We ran HSE06 hybrid DFT on CsRbPtBi2 in Cmcm and found that its density ρ is 6.863 g/cm^3, its average distance from each atom to its closest neighbor is 3.099 Å, its length of lattice vector a is 7.751 Å, its unit-cell parameter b is 14.72 Å, its lattice constant c is 7.054 Å and its mean nearest-neighbour (NN) distance of cesium for a coordination number of 2 is 3.929 Å.